Computed values

formula; case; theory; remark; initial-state O 1s binding-energy shift (relative to its element's mean in the defect-free film) [eV]; initial-state O 1s binding-energy shift (relative to the same atom without the defect) [eV]
non-crystalline InGaZnO4; "O atom (bonded to 2 Ga and 1 Zn; 3.50 Å from the defect) at an O vacancy holding two H (charge 0; as two H on metals; the missing O was bonded to 2 Ga and 1 Zn; nearest metals Ga at 1.9 Å, Zn at 2.1 Å, Ga at 2.5 Å, Ga at 3.1 Å and Zn at 3.4 Å)"; DFT-r2SCAN; "not checked against measurements; a learned potential made the glass; with the core hole its sign may differ"; -0.01; 0.08
amorphous oxide of In and Zn in the atomic ratio 1:2; "O atom (bonded to 2 In and 1 Zn; to 2 In and 2 Zn without the defect; 1.55 Å from the defect) at interstitial H (charge -1; as a hydroxyl; nearest metals Zn at 2.3 Å, Zn at 2.4 Å, Zn at 2.5 Å, In at 2.8 Å and Zn at 3.0 Å)"; DFT-r2SCAN; "not checked against measurements; a learned potential made the glass; metals trap two of the electrons, and in HSE06 such forms are almost never as stable as charge +1; without the cell's charged background, about 0.2 eV higher per unit of positive charge; with the core hole its sign may differ"; -0.36; -0.21